Computed values

When Ba₂LaNbO₆ in I4/m, No. 87 (uniaxial strain ε = +0.8% along [100]) is calculated with HSE, the calculated minimum direct energy gap is 4.693 eV, the elastic strain energy is 0.406 meV/atom and the uniaxial stress (tension positive) is 1.014 GPa.